Simulation summary

With r²SCAN, we obtain for an O atom (bonded to 1 In, 1 Ga and 1 Zn; to 1 In, 1 Ga and 2 Zn without the defect; 3.36 Å from the defect) at interstitial H (charge -1; as a hydroxyl; nearest metals Ga at 2.5 Å, Zn at 2.6 Å, Zn at 2.7 Å, In at 2.7 Å and Zn at 2.8 Å) in a-InGaZnO4 model prepared by cooling at 270 K/ps (remark: such values missed their lab check; a learned potential made the glass; it may ionize in a larger cell; metals trap two of the electrons, and in HSE06 such forms are almost never as stable as charge +1; includes a lasting rearrangement of the glass) a ¹⁷O quadrupole coupling C_Q (eQV_zz/h) of 4.04 MHz and an EFG asymmetry parameter η of 0.42.